DFT results

compound; symmetry; functional; remark; energy of mixing from InN and AlN in the P63mc structure [meV/atom]
AlIn2N3; Cmc2_1; LAK; doubtful: it includes the strain energy of another functional's geometry; 23.18
Al7InN8; P3m1; DFT (PBEsol); -; 33.72